{"compound": "ZrNbB2", "space_group": "C2", "system": "C at the B position (C_B) (9-fold site), 1 in 14", "method": "HSE06", "density of states within about 0.4 eV of the Fermi level [states/eV per atom]": 0.252}
{"compound": "Ge2SbS3", "space_group": "P21/m", "method": "rVV10", "lowest optical phonon at the zone centre (negative if imaginary) [cm⁻¹]": 36.09}
{"compound": "Zr4Pd2BiSb5", "space_group": "I-42m", "method": "r²SCAN", "density [g/cm³]": 8.442, "mean distance to the nearest neighbour [Å]": 2.923, "lattice constant a [Å]": 5.633, "lattice constant c [Å]": 17.30, "mean distance from Sb to its 5 nearest neighbours [Å]": 2.977, "mean distance from Bi to its 5 nearest neighbours [Å]": 2.863}
{"compound": "InSbSTe2", "space_group": "Pm", "system": "2D sheet, 2 layers", "method": "MS-PBEl", "remark": "doubtful", "electron affinity [eV]": 5.14}